Calculated properties

## CoBr2, sheet
vdW-DF2 results
electron affinity: 5.84 eV

## InGaTe$_2$, two-dimensional crystal, two monolayers stacked with a 180° twist, tellurium above tellurium
HSE06@PBE results
remark: doubtful
electron affinity: 3.71 eV

## MoSSe, sheet, two layers, turned 180°, S over Mo
PBE+D3(BJ) results
remark: doubtful
electron affinity: 3.58 eV

## InTe, two-dimensional crystal
DFT (LDA) results
electron affinity: 3.82 eV

## SnO2, sheet, two layers, turned 180°, O over Sn
HSEsol results
remark: doubtful
electron affinity: 5.82 eV

## MoSeTe, two-dimensional crystal
PBE+D3(BJ) results
remark: doubtful
electron affinity: 4.10 eV

## HfSe$_2$, two-dimensional crystal, bilayer, parallel stacking, Se over Se
PBE+D3(BJ) results
electron affinity: 5.05 eV

## BiSbTe$_3$, two-dimensional crystal
PBE+D3 results
remark: doubtful
electron affinity: 4.31 eV

## InS, two-dimensional crystal, bilayer, parallel stacking, S over S
PBE+D3 results
electron affinity: 4.67 eV

## SnS2, sheet
DFT (LDA) results
electron affinity: 5.40 eV

## MoSe$_2$, two-dimensional crystal, 2L, parallel, top-layer Se over bottom-layer Mo
HSE06@PBE results
remark: doubtful
electron affinity: 3.61 eV

## Sc2SeTe2, sheet, two layers, parallel, Te over Se
PBE+D3(BJ) results
remark: doubtful
electron affinity: 4.89 eV